DFT results

* SnH5C2PO3 (Cc): r²SCAN+rVV10 shifted to the HSE06 gap refractive index at long wavelengths 1.74, electronic permittivity 3.02, refractive index at 589 nm 1.77, birefringence at long wavelengths 0.019, birefringence at 589 nm 0.022, Abbe number 34
* LaMg₂InSn (I4mm): r²SCAN absorption of a small sphere in water (400 to 700 nm) 16 μm²/μm³, absorption of a small sphere in water (700 to 1350 nm) 6.2 μm²/μm³
* Fe₂Pd₈Ag (C2/m): r²SCAN plasma frequency 4.26 eV, rms Fermi velocity 4.19 ×10⁵ m/s, resistivity times mean free path 16.0 ×10⁻¹⁶ Ω m², lowest plasma frequency 3.95 eV, highest plasma frequency 4.75 eV, resistivity times mean free path along best axis 14.1 ×10⁻¹⁶ Ω m²
* Na₄PmTb₃S₈ (R-3m): r²SCAN mean electron effective mass 0.59 electron masses
* ScPd₇As₂ (I4/mmm): r²SCAN field gradient Vzz (Sc) -0.21 ×10²¹ V/m², field gradient's asymmetry (Sc) 0.00, quadrupole coupling size (Sc) 1.12 MHz, highest NQR line (Sc) 0.239 MHz, field gradient Vzz (As) 0.61 ×10²¹ V/m², field gradient's asymmetry (As) 0.00
* Ca₂Au₃Ga₄Ge (P-4m2): r²SCAN mean Bader charge (Ca) 1.45 e, mean Bader charge (Au) -1.22 e, mean Bader charge (Ga) 0.28 e, mean Bader charge (Ge) -0.35 e
* ZrCu₄Zn₅ (P4/mmm): r²SCAN formation energy -0.14 eV per atom
* K₃Ag₂CeBr₉ (P-3m1): r²SCAN + spin-orbit coupling valence spin splitting 0.00 meV, valence spin splitting coefficient α 0.00 eV Å, conduction spin splitting 0.00 meV, conduction spin splitting coefficient α 0.00 eV Å
* Ca2PdSn3 (Cm): r²SCAN plasma frequency 3.07 eV, rms Fermi velocity 5.13 ×10⁵ m/s, resistivity times mean free path 29.1 ×10⁻¹⁶ Ω m², lowest plasma frequency 2.56 eV, highest plasma frequency 3.64 eV, resistivity times mean free path along best axis 20.3 ×10⁻¹⁶ Ω m²
* CaSc₂ZrO₆ (R3): r²SCAN nearest neighbours (Sc–O) 2.04 Å, nearest neighbours (Zr–O) 2.08 Å, nearest neighbours (Ca–O) 2.28 Å
* Cu2Au3 (I4/mmm): r²SCAN resistivity times mean free path along worst axis 10.3 ×10⁻¹⁶ Ω m²
* Na3In3IrO8 (R-3m): r²SCAN field gradient Vzz (Na) -0.57 ×10²¹ V/m², field gradient's asymmetry (Na) 0.31, quadrupole coupling size (Na) 1.43 MHz, highest NQR line (Na) 0.728 MHz, field gradient Vzz (In) 9.24 ×10²¹ V/m², field gradient's asymmetry (In) 0.18